Computed values

Crystal; Theory; Remark; Result
B₇Ni₆₁Ti₃₂ amorphous alloy; r2SCAN; a learned potential made the glass; "gravimetric density 7.197 g/cm^3; average atomic coordination 12.2; average bond length d_avg 2.566 Å; ΔE_form -0.317 eV atom⁻¹"
amorphous Hf60Y16Zr16Mg8 oxide; r²SCAN+rVV10; a learned potential made the glass; "gravimetric density 7.881 g/cm^3; E 137 GPa; average cation CN 6.32; average bond length d_avg 2.140 Å; ΔE_form -3.70 eV atom⁻¹"